* Zr<sub>2</sub>VC(11-20) surface (P6<sub>3</sub>/mmc), d<sub>slab</sub> = 4.8 Å: r²SCAN (remark: doubtful) density of electronic states g(E) within roughly 0.2 eV on either side of the Fermi level 0.572 states/eV per atom, spin polarisation in the vicinity of the Fermi level 50.74 %, max. atomic spin moment m<sub>s</sub> 2.381 μB
* V<sub>11</sub>Fe(0 0 1) surface (Immm), d<sub>slab</sub> = 12.4 Å: r²SCAN density of electronic states g(E) within roughly 0.2 eV on either side of the Fermi level 1.285 states/eV per atom
* NbWS<sub>2</sub>Te<sub>2</sub> (Cm), sheet, thickness 1 layer: DFT-LDA density of electronic states g(E) within roughly 0.2 eV on either side of the Fermi level 0.631 states/eV per atom
* CaZnSn(10-10) surface (P6<sub>3</sub>mc), d<sub>slab</sub> = 12.0 Å: HSE density of electronic states g(E) within roughly 0.2 eV on either side of the Fermi level 0.342 states/eV per atom
* TiVN(11-20) surface (P3m1), d<sub>slab</sub> = 4.3 Å: GGA-PBEsol density of electronic states g(E) within roughly 0.2 eV on either side of the Fermi level 0.844 states/eV per atom
* Ba<sub>2</sub>AgSi (R3m): r²SCAN density of electronic states g(E) within roughly 0.2 eV on either side of the Fermi level 0.550 states/eV per atom, Fermi velocity averaged over the Fermi surface 3.147 10⁵ m/s
* Sc5RhPd4 (P4/mmm): r²SCAN (remark: doubtful: the k-mesh, or the interpolation on it, may be too coarse) density of electronic states g(E) within roughly 0.2 eV on either side of the Fermi level 0.569 states/eV per atom
* Ti2VSe6 (C2/m), sheet, 1 layer: optB88-vdW density of electronic states g(E) within roughly 0.2 eV on either side of the Fermi level 0.503 states/eV per atom, spin polarisation in the vicinity of the Fermi level 74.82 %, max. atomic spin moment m<sub>s</sub> 1.210 μB